Calculated properties

Formula & Symmetry & Case & Functional & Remark & Result \\
\hline
amorphous InGaZnO4 surface with 6.9 OH groups per nm² & - & band of the bend of OH bonded to Ga and In (mixed with the Si-O stretch of O bonded to Ga and Si; the higher in wavenumber of 2 such; one mode per cell) at the reacting site after the step O-SiH2(NHtBu)* + H2O → O-SiH2(OH)* + tBuNH2 (earlier: SiH2(NHtBu)2 binds at O-H and loses NHtBu as tBuNH2), 1.2 nm² surface cell & rev-vdW-DF2 & not checked against measurements; one small patch, and a learned potential made the glass; the product may have lower forms & IR intensity per cell with the field normal to the surface 21 km/mol \\
gas-phase protonolysis TS for Ti(CH3)Cl3 + CH3OH → Ti(CH3O)Cl3 + CH4 & - & singlet-state reaction & ωB97X-D3(BJ) & - & absolute frequency of the imaginary mode 1332 cm⁻¹; d(Ti–H) of the additional bond between the reactants 1.93 angstrom; MBO of the extra Ti–H bond between the two reactants 0.16; Hirshfeld charge of the first reactant fragment -0.05 e \\
GaAs(110) with OH on every surface Ga and H on every surface As, one per atom & - & reaction O-H* + Ti(NMe2)4 → O-Ti(NMe2)3* + HNMe2 (first ligand exchange), 1.35 nm² supercell & r2SCAN+rVV10 & this method missed its lab check on barriers & activation energy from the adsorbed state 0.24 eV; ETS relative to separated reactants -0.79 eV; reverse activation energy from the adsorbed products 0.75 eV \\
amorphous In-Ga-Zn-O (In:Ga:Zn = 3:2:1) & - & O atom (of a hydroxyl; neighbours Ga at 1.90 Å (which has 4 O), Zn at 2.00 Å (5 O); H at 1.000 Å; 1.0 Å from the defect) at interstitial H (charge +1; as a hydroxyl; nearest metals Ga at 2.2 Å, Ga at 2.4 Å, Zn at 2.5 Å, In at 3.0 Å and In at 3.0 Å), 1 eV broadening applied, energy calibrant: measured ZnO peak & LAK with a full core hole on r2SCAN geometries & not checked against measurements; a learned potential made the glass & peak photoabsorption cross section in the single-peaked O K-edge spectrum 1.78 Mb \\
amorphous In-Ga-Zn-O (In:Ga:Zn = 1:4:1) & - & H atom (neighbours Ga at 1.62 Å (which has 3 O), Ga at 1.79 Å (4 O); nearest O at 2.49 and 2.69 Å) at an O vacancy holding two H (charge 0; as two H on metals; the missing O was bonded to 3 Ga and 1 Zn; nearest metals Ga at 1.7 Å, Ga at 2.0 Å, Ga at 2.4 Å, Zn at 2.7 Å and Ga at 3.5 Å) & HSE06 on r2SCAN geometries & such values missed their lab check, which had only other elements; a learned potential made the glass & nuclear quadrupole coupling constant C_Q of ²H 0.090 MHz; quadrupolar asymmetry parameter ηQ 0.20 \\
the reactant complex of the gas-phase oxidative addition Ir(EtCp)(CO) + SiH2Cl2 → Ir(SiH2Cl)(EtCp)Cl(CO) & - & triplet & ωB97M-V//ωB97X-D3(BJ) & not checked against measurements; strong spin-orbit coupling is left out & enthalpy relative to the separated reactants at 298 K -20.1 kJ mol⁻¹ \\
amorphous In-Zn oxide (In:Zn = 1:1) & - & In atom (bonded to 5 O at 2.03 to 2.54 Å), defect-free, quenched sample 5 & LAK on r2SCAN geometries & such values missed their lab check, which had only other elements; a learned potential made the glass & C_Q(¹¹⁵In) 357 MHz \\
Si2N2O & Cmc21 & Cr on Si's site, charge +1, spin 1/2, about C1 symmetry, nucleus: Cr with 1 O at 1.70 Å and 3 N at 1.75 to 1.77 Å, part of the defect and with the most spin & PBEsol on HSE06 geometries & not checked against measurements & CQ(⁵³Cr) -18.3 MHz \\
one Ir-for-Al substitution 2.8 Å deep in RuAl(100) with Al termination & - & - & rev-vdW-DF2 & - & Ir height above the topmost atoms of the clean surface -2.82 angstrom; off-centre displacement of the iridium atom 0.00 angstrom; distance between Ir and the closest Ru atom 2.60 angstrom; distance between Ir and the closest Al atom 2.83 angstrom; AIM atomic charge q_Ir -0.56 e; maximum displacement of the host atoms 0.06 angstrom \\
interstitial O atom in the vicinity of the a-HfO2/a-InGaZnO4 interface & - & position 0.0 Å into a-HfO2 from interface 1, 2 O nearest neighbours at charge +2, 1 Ga + 1 Hf + 1 Zn nearest neighbours at charge -2 & r2SCAN & one site in one model; includes a wider rearrangement of the stack; the defect moves or rebonds away from this site; not converged with the cell's size; its depth differs with its charge; the same calculation in HSE06 missed its lab check & U_eff = E(q+1) + E(q−1) − 2E(q) at q = -1 -1.26 eV \\
O3 on clean amorphous HfO2 & - & intact molecule, surface coverage 0.84 nm^-2 & r2SCAN+rVV10 & not checked against measurements; one small patch, and a learned potential made the glass & energy of adsorption, negative when adsorption is favorable -1.51 eV \\
Pb adatom on free-standing graphene with a F-passivated six-atom pore (one ring missing), one F on each of the 6 rim atoms & - & - & HSE06+rVV10 on r2SCAN+rVV10 geometries & not checked against measurements; a trap on the path costs more to leave & through-plane migration barrier across the sheet from the landing site 1.17 eV \\
hexagonal lanthanum oxide & P-3m1, No. 164 & Si_La–H_i center, charge +1, spin 1/2, about C1 symmetry, nucleus: La with 7 O at 2.34 to 2.80 Å, 3.85 Å from the atom with the most spin & DD-PBE0 on HSE06 geometries & this charge is never the stable one; probably depends on the cell's size & Voronoi atomic spin population ρ 0.005 electrons \\
amorphous In-Ga-Zn-O (In:Ga:Zn = 5:1:3) & - & O atom (neighbours Zn at 1.90 Å (which has 4 O), In at 2.07 Å (5 O), In at 2.11 Å (5 O); 2.89 Å from the defect) at an O vacancy (charge +2; the missing O was bonded to 3 In and 1 Zn; nearest metals Zn at 2.1 Å, In at 2.5 Å, In at 2.6 Å, In at 2.8 Å and Zn at 3.1 Å), 1 eV broadening applied, energy calibrant: measured ZnO peak & LAK with a full core hole on r2SCAN geometries & such values missed their lab check; a learned potential made the glass; includes a lasting rearrangement of the glass & O K-edge onset energy (σ = 0.25 Mb) 531.00 eV; centre of gravity of the oxygen K-edge X-ray absorption spectrum over 528–548 eV 538.54 eV; O K-edge XAS peak position (1st of 4 peaks) 534.9 eV; O K-edge photoabsorption peak location (no. 2 of 4) 538.9 eV; oxygen K-edge NEXAFS peak position (3rd peak out of 4) 540.4 eV; energy position of peak 4 of 4 in the O K-edge X-ray absorption near-edge structure 544.3 eV \\
diffusion of the interstitial H along the Σ5 (210)[001] symmetric tilt grain boundary in rock-salt TiN & - & - & PBEsol & not checked against measurements & segregation energy relative to the same defect in bulk TiN (negative = favourable) -2.53 eV \\
interstitial H in amorphous In-Sn-Zn oxide (In:Sn:Zn = 1:1:1) & - & 150-atom sample no. 3, Fermi level at the conduction band minimum, against ½H2 & r2SCAN & a learned potential made the glass; not checked against measurements & formation energy at the most stable site in charge state +1 -1.34 eV; formation energy E_f at the most favorable site for charge -1, with the -1 state restricted to the hydride 1.07 eV \\
reaction Co(Me-amd)2* → Co(CH3NC(CH3)NCH2)(Me-amd)* + H* on Co/Si-terminated CoSi(100) precovered with 2.6 Me-amd per nm² & - & 1.56 nm² cell, Me-amd: N,N'-dimethylacetamidinate & RPBE//rev-vdW-DF2 & the surface itself rearranges; the layer rearranges into a higher form than its reference, and a lower one may exist; any barrier to entering the layer is left out & Ea,app (from the gas-phase reactant) 4.11 eV \\
aqueous conversion of [Sn(HSO4)(H2O)4]⁺ (roughly square pyramidal, singlet, ligand bound by 1 sulfuryl O, protonated at sulfuryl O) to [Sn(HSO4)(H2O)3]⁺ (seesaw, singlet, ligand bound by 1 sulfuryl O, protonated at sulfuryl O) & - & balanced by liquid water; ligand, in any protonation state: sulfate & PBE0-D3(BJ)/SMD//B3LYP-D4 with no outer waters & not checked against measurements & standard Gibbs free energy change at 25 °C -8.1 kJ mol⁻¹ \\
amorphous indium zinc oxide with an atomic In:Zn ratio of 2:1 & - & In atom (with a share of the trapped electrons; neighbours O at 2.19, 2.22, 2.26 and 2.27 Å; nearest metal In at 2.85 Å; 2.15 Å from the defect) at an O vacancy (charge 0; the missing O was bonded to 3 In and 1 Zn; nearest metals In at 2.0 Å, In at 2.1 Å, In at 2.5 Å, Zn at 2.8 Å and In at 3.0 Å) & r2SCAN ΔSCF & not checked against measurements; a learned potential made the glass; it may ionize in a larger cell & ΔBE(In 3d) relative to the In mean in the defect-free film -0.27 eV \\
GaN (wurtzite), Mg content 8.33% and Si content 8.33% of cation sites & - & (0001) epitaxial film, +2% biaxial strain, alloy modeled by one Ga40Mg4Si4N48 SQS, polarization reversal of 48 formula units along the lowest path found without constraints & r2SCAN & not checked against measurements & barrier height for polarization switching 92.8 meV per formula unit \\
monoclinic zirconia & - & Ge_Zr–O_i center, charge +1, C1 symmetry, local vibrational mode: the only one, mainly a stretch of O-O & r2SCAN & - & fractional contribution of the defect's oxygen atom to the kinetic energy of the mode 0.51; squared amplitude of the normalized mass-weighted eigenvector on one O atom at a distance of 1.34 Å from the defect O 0.48 \\
amorphous Ga-Zn oxide (Ga:Zn = 1:1) & - & Zn atom (neighbours O at 1.90, 1.98 and 2.03 Å; H at 1.67 Å; nearest metal Ga at 2.98 Å; 1.67 Å from the defect) at an O vacancy holding one H (charge 0; as H on metal; the missing O was bonded to 1 Ga and 3 Zn; nearest metals Zn at 1.8 Å, Zn at 1.9 Å, Ga at 1.9 Å, Ga at 2.9 Å and Zn at 3.0 Å) & LAK on r2SCAN geometries & a learned potential made the glass; it may ionize in a larger cell; this form is never the stable one in HSE06 & s-channel spin population in the atom's projector augmented-wave sphere 0.002 electrons; p-orbital spin population in the atom's PAW sphere 0.007 electrons; net spin of d character in the atom's projector augmented-wave sphere 0.011 electrons \\
adsorbate-free Ti(0001) surface & - & ordered monolayer of the carboxylic acid C13H26O2 (R-COOH → RCOO* + ½ H2, R = dodecyl), 3.85 molecules/nm², 2 per cell & optB88-vdW on rev-vdW-DF2 geometries & this kind of calculation missed its lab check; r2SCAN+rVV10's magnetism here may be an artefact; such changes were mostly too negative; noisy by about 0.05 eV; a carboxylate has bent over, and binds through its carbon too; without spin, though the layer may be magnetic & work function shift ΔΦ on coating -1.39 eV \\
monoclinic HfO2(001) on amorphous SiO2 & - & O atom (bonded to 1 Si at 1.59 Å and 1 Hf at 1.98 Å with an angle of 144°; 4.5 Å from the defect's centre; 1.3 Å into the amorphous SiO2 from the interface) at an O vacancy (charge 0; 0.6 Å into the amorphous SiO2 from the interface) in a stack & r2SCAN ΔSCF on HSE06 geometries & atoms' shifts narrowly missed their lab check; one small model of the interface; includes this model's interface dipole & ΔEB(O 1s) relative to the average inside defect-free monoclinic HfO2 -0.07 eV \\